DFT results

We ran r2SCAN+rVV10 on one Ir atom on free-standing monolayer 1H-WSe2 with O in place of one Se of the upper face (at its deepest site) and found that its shortest Ir–Se interatomic distance is 2.40 Å.